MACE-MPA-0 (machine-learned potential) predicts that Ti<sub>2</sub>Si<sub>3</sub>C<sub>5</sub> (R3m) (-1.5% isotropic strain within the (0001) plane) has a strain-induced change in total energy of 6.890 meV/atom and a mean biaxial stress (tension positive) of -6.412 GPa.

MACE-MPA-0 (machine-learned potential) gives skutterudite RhSb<sub>3</sub> (-2.4% isotropic strain within the (001) plane) a strain-induced change in total energy of 22.02 meV/atom and a mean biaxial stress (tension positive) of -6.011 GPa.